crystal, symmetry, method, mass that the first step gives off as S [%]
monoclinic AcTh2PS4, "P21/c, monoclinic", r²SCAN+rVV10, 1.9